Computed values

We ran transition-state theory on r2SCAN+rVV10 (no better than guessing on published processes) on the initial uptake of MoO2Br2 with no inhibitor on bare Cu(111) versus amorphous SiO2 with 4.1 OH per nm² (precursor at 10 Pa) (remark: this method missed its lab check on sticking probabilities; first steps on ideal surfaces, not a film's selectivity; one patch of a glass that a learned potential made; the limits are for a further step that takes 1 s or no time; the slab has a lower form; this approach missed its lab check on selectivity) and found that its lower limit of log10 r_uptake(Cu(111)) − log10 r_uptake(SiO2) at 250 °C is 2.2, its lower limit of log10 r_uptake(Cu(111)) − log10 r_uptake(SiO2) at 400 °C is 1.3, its lower limit of log10 r_uptake(Cu(111)) − log10 r_uptake(SiO2) at 550 °C is -1.0, its upper bound on log10 of the uptake-rate ratio, Cu(111) to SiO2, at 250 °C is 4.6, its upper bound on log10 of the uptake-rate ratio, Cu(111) to SiO2, at 400 °C is 4.7 and its upper bound on log10 of the uptake-rate ratio, Cu(111) to SiO2, at 550 °C is 4.7.